crystal & system & functional & remark & adsorption energy (negative if bound) [eV] \\
\hline
CH$_{3}$OH adsorbed on the MeCp-precovered Rh(211) surface (1.7 MeCp/nm²) & surface cell area 1.78 nm² & RPBE//rev-vdW-DF2 & the same calculation in rev-vdW-DF2 missed its lab check on clean surfaces; the layer has a lower arrangement that the search missed & -0.12 \\